{"formula": "Cu2MgSiTe4", "sg": "I-4", "case": "neutral vacant Te site (Va_Te), Te-rich growth conditions", "xc": "r2SCAN+rVV10", "E_form [eV]": 2.5}